First-principles data

1. Co3PtAl4 (space group #123): DFT (r2SCAN) number of 3d electrons per cobalt atom in filled states 8.0, cobalt 3d band centre (filled states only, Fermi level at zero) -2.10 eV, number of 5d electrons per platinum atom in filled states 9.0, platinum 5d band centre (filled states only, Fermi level at zero) -4.92 eV, number of 3p electrons per aluminum atom in filled states 2.3, aluminum 3p band centre (filled states only, Fermi level at zero) -4.62 eV
2. AgFeCr2O8 (space group #164): r2SCAN+U basal-plane hole effective mass 13 m₀, effective hole mass along the crystallographic c axis 12 m₀